compound, space group, functional, remark, formation energy referenced to the Pm3̄m phases of BaSnO₃ and BaZrO₃ [meV/atom]
Ba2ZrSnO6, Fm-3m, rigid-ion Morse (force field), doubtful: the cell and its end members may not have kept one structure, -0.746